Computed values

We ran PBEsol on Ba2In in I4/mcm, no. 140 and found that its V/N is 45.6 A^3/atom.

When ordered LiGa0.5Al0.5Se2 in I-42m, no. 121 is calculated with r2SCAN+D4+SOC, the V/N is 22.6 A^3/atom.

When K2WO2F4 in C2/m is calculated with PBEsol, the V/N is 15.3 A^3/atom.

We ran rVV10 on MgBeGe2As4 in I-4, no. 82 and found that its V/N is 23.3 A^3/atom.